B2Ca3N4 (#71)
functional: r²SCAN
ΔH_f: -1.27 eV/atom
expt.: B2Ca3N4 (phase not stated): formation enthalpy -1062.1 kJ/mol (298 K, oxide melt solution calorimetry)

ordered Sr0.5Ca0.5GaSi (#194)
functional: r²SCAN
ΔH_f: -0.55 eV/atom

ordered Ba0.5Ca0.5S (#194)
functional: r²SCAN+rVV10
ΔH_f: -2.40 eV/atom

AgBr6CsOs (#149)
functional: r²SCAN+rVV10
ΔH_f: -0.63 eV/atom